MgRuNi2C [P4/mmm], Fe substituting for Ru, 1 in 6 | DFT-r2SCAN | unit cell dimension a 3.814 Å | c 3.945 Å | average of the 2 shortest interatomic distances from the doping site 1.893 Å | change in average atomic volume -0.456 %
TaFeGe (112̄0) [P6₃mc], 8.1 Å film | DFT-r2SCAN | net spin moment 0.70 μB per atom